Calculated properties

According to AM05+U, 15R-SZn [R3m] (+1.6% biaxial (0001) strain at constant perpendicular cell length) has a computed lowest direct band-gap energy E_dir of 2.540 eV. In the lab, unstrained SZn (sphalerite, F-43m) shows a band gap of 3.6 eV.

At the HSE06+D3(BJ) level, trigonal HfPt2Se5Te [P3m1] (-0.8% equibiaxial strain in (0001)) shows a computed lowest direct band-gap energy E_dir of 1.278 eV.